DFT results

1. Mo₁₂PtGe₃ (Pmmm, orthorhombic), arsenic atom occupying a germanium lattice site (site 2 of 2), 1 of 6 replaced: r²SCAN+SOC (remark: doubtful: it includes the strain energy of another functional's geometry) substitution energy E_sub 0.35 eV
2. K₃H₂GeNO₃ (P1̄, triclinic), neutral missing nitrogen atom, periodic cell with 40 atoms: GW (G₀W₀@HSE06) calculated largest Eg near the Fermi energy 3.672 eV, calculated highest occupied to lowest unoccupied eigenvalue gap 1.850 eV
3. CoTi₂Ge₂ (P4/mbm, tetragonal), (100)-oriented surface, 12.1 Å slab: r²SCAN calculated energy gap 0.00 eV
4. Ag4SbSe4 (C2/m), (110) surface, 11.0 Å film: GGA-PBEsol γ_surf 0.20 J/m2
5. TiAg₃Zn₁₂ (P4/mmm, tetragonal), neutral titanium-on-zinc antisite defect (site 5 of 5), periodic cell with 32 atoms: r²SCAN mean outward displacement of first-shell atoms from the defect site 0.023 Å, maximum host-atom displacement 0.083 Å
6. Ba₂SnTe₃ (P3̄m1, trigonal): HSE calculated minimum direct energy gap 1.955 eV
7. hexagonal Laves phase ZrV₂, molybdenum atom occupying a vanadium lattice site (site 2 of 2), 1 of 24 replaced: HSE near-Fermi-level density of states (DOS, window half-width ≈ 0.4 eV) 0.739 states/eV per atom
8. monoclinic YNbO₄, cadmium atom occupying a niobium lattice site, 1 of 4 replaced: PBEsol+SOC total magnetic moment per cell 2.998 μB, max. atomic spin moment ms 0.407 μB, maximum absolute site-resolved orbital moment m_orb 0.007 μB